When As1 Au1 O4 [C2/c, #15] is calculated with HSE06, the calculated lowest direct bandgap is 3.79 eV, the calculated band gap including spin-orbit coupling is 3.76 eV and the calculated minimum direct band gap with spin-orbit coupling is 3.83 eV.
We ran HSE06 on F5 In1 Na2 [Cmcm, #63] and found that its calculated lowest direct bandgap is 6.96 eV and its calculated band gap including spin-orbit coupling is 6.95 eV.